First-principles data

Within r²SCAN on r²SCAN+rVV10 geometries, a free-standing (101) film of 8 cation layers cut from polar orthorhombic (Pca21) ZrO2 (polar axis c, with 1 HCl taken up on each face per 37 Å² cell, faces named by its polarization as cut) (remark: not checked against measurements; the film left that phase as it relaxed, and what it became depends on the search; sensitive to the arrangement of H) is found to have a vacuum level difference between the polar faces (positive minus negative) of 0.79 eV. a free-standing (111) slab of polar orthorhombic (Pca21) Hf0.5Zr0.5O2 with 5 cation layers (polar axis c, Hf and Zr in alternate planes, with 4 HF taken up on each face per 45 Å² cell) was studied in LDA on r²SCAN+rVV10 geometries (remark: not checked against measurements; some molecules are loosely bound and turn easily; sensitive to the arrangement of H), where its vacuum level difference between the polar faces (positive minus negative) equals -3.00 eV. a free-standing (111) film of 5 cation layers cut from polar orthorhombic (Pca21) HfO2 (polar axis c, with 1 × (NH2⁻ added on the positive face and H⁺ added on the negative face) per 45 Å² cell) was studied in PBEsol on r²SCAN+rVV10 geometries (remark: not checked against measurements; sensitive to the arrangement of H), where its vacuum level difference between the polar faces (positive minus negative) equals 0.12 eV.